ZrAsBr, sheet, +1% biaxial strain in its plane
functional: PET-MAD-S 1.6 (machine-learned potential)
remark: without LO-TO splitting
top zone-centre optical mode: 254 1/cm

ZrHf$_2$GeO$_8$ in Pmm2
functional: DFT (PBE)
V/N: 11.2 Å³ per atom

CsCl-type AuMg, -3% (111) biaxial strain
functional: DFT (PBE)
remark: without LO-TO splitting
top zone-centre optical mode: 225 1/cm

ZrSSe, free-standing 2D crystal
functional: hybrid DFT (HSE06)
calculated energy band gap: 1.17 eV